According to PBEsol on rescaled r2SCAN geometries, a free-standing 0.75 nm diameter [110] nanowire of TiN (space group Fm-3m) (14 atoms per repeat, as Ti7N7, 300 K, current along the wire) (remark: not checked against measurements) has a ballistic conductance (Fermi level shifted by -0.2 eV) of 3.29 G₀, a ballistic conductance (Fermi level shifted by -0.1 eV) of 2.91 G₀, a ballistic conductance (Fermi level shifted by +0.1 eV) of 2.73 G₀ and a ballistic conductance (Fermi level shifted by +0.2 eV) of 3.24 G₀.
At the DFT-r2SCAN level, an interstitial O2 molecule in amorphous InGaZnO4 of low density (5.24 g/cm³) (charge -2, as a peroxide ion, with O bonded to In at 2.24 Å, In at 2.38 Å, In at 2.57 Å, and O bonded to Ga at 1.91 Å, Zn at 1.98 Å) (remark: a learned potential made the glass) shows a O-O bond length of 1.475 Å, a highest harmonic wavenumber of the defect's atoms, with the host held of 886 cm-1 and a mean Bader charge of that O of -0.71 e.
According to optB88-vdW//rev-vdW-DF2, the elementary step SiH2F* + * → SiHF* + H* on Mo(111) (remark: the same calculation in rev-vdW-DF2 missed its lab check) has an activation barrier from the adsorbed reactant of 0.31 eV.
At the transition-state theory on rev-vdW-DF2//r2SCAN+rVV10 level, tris(dimethylamino)(methyl)silane adsorbed on amorphous Si3N4 with 4.3×10¹⁴ cm⁻² NH2 and 4.3×10¹⁴ cm⁻² NH (A = 1.16 nm², P = 10 Pa) (remark: not checked against measurements; one patch of a glass that a learned potential made; the slab has a lower form) shows a log10 of the equilibrium fractional coverage by the intact molecule, ignoring reactions (250 °C) of -8.5.
According to ωB97X-D3(BJ), the gas-phase oxidative addition Rh(C2H4)2(acac) + HCl → RhH(C2H4)2(acac)Cl (acac: acetylacetonate) has a Hirshfeld charge on the Rh in the first reactant of 0.36 e, a Cl-H distance (reacting bond in the second reactant) of 1.28 Å, a Cl-H Mayer bond order (reacting bond in the second reactant) of 0.99 and a Hirshfeld charge on the Cl in the second reactant of -0.13 e.
At the DFT-HSE06 level, a complex of Ge at the Si position and a H interstitial defect (Ge_Si–H_i) in quartz (silica) (space group P3_221) (charge 0, spin 1/2, about C1 symmetry, nucleus: O with 1 Si at 1.62 Å and 1 Ge at 1.76 Å, 1.76 Å from the atom with the most spin) (remark: this charge is never the stable one) shows an isotropic ¹⁷O hyperfine coupling a of -52.8 MHz, an axial ¹⁷O hyperfine coupling b (A∥ = a + 2b) of -21.3 MHz, a quadrupole coupling eQVzz/h of ¹⁷O of -5.55 MHz, a field-gradient asymmetry η of 0.66, a net spin on the atom (in its Voronoi cell) of 0.119 electrons and a net s spin on the atom (in its PAW sphere) of 0.007 electrons.
According to harmonic transition-state theory on r2SCAN+rVV10//rev-vdW-DF2, the elementary step CH3CH(CH3)N* + * → CH3C(CH3)N* + H* on Ni(111) (remark: the same calculation in rev-vdW-DF2 missed its lab check on barriers) has a log10 of the forward rate constant in s⁻¹ (200 °C) of 7.8, a log10 of the forward rate constant in s⁻¹ (300 °C) of 8.8, a log10 of the forward rate constant in s⁻¹ (400 °C) of 9.4 and a log10 of the backward rate constant in s⁻¹ (300 °C, per site at unit coverages) of 5.5.
At the LAK on r2SCAN geometries level, an O atom (bonded to 3 In; 2.78 Å from the defect) at an O vacancy holding one H (charge +1; as H on metal; the missing O was bonded to 3 In; nearest metals In at 2.1 Å, In at 2.2 Å, In at 2.3 Å, In at 3.5 Å and In at 3.8 Å) in amorphous In-Ga-Zn oxide (In:Ga:Zn = 10:1:1) (remark: such values missed their lab check; a learned potential made the glass) shows a quadrupole coupling C_Q of ¹⁷O of 4.88 MHz.